First-principles data

| Compound | System | Theory | Remark | Harmonic vibrational wavenumber ν̃ [cm^-1] |
|---|---|---|---|---|
| amorphous SiO2 surface model (OH coverage = 4.1 nm⁻²) | band of the Si-O stretch of OH bonded to Si (one mode per cell) at the reacting site after the step O-H* + (O)2Hf(NEtMe)2* → (O)3Hf(NEtMe)* + HNEtMe (earlier: Hf(NEtMe)4 binds at O-H and loses NEtMe as HNEtMe, then the grafted group loses NEtMe as HNEtMe to another O-H), 1.5 nm² surface cell | PBEsol | such values missed their lab check in r2SCAN+rVV10; one small patch, and a learned potential made the glass; the product may have lower forms | 1016 |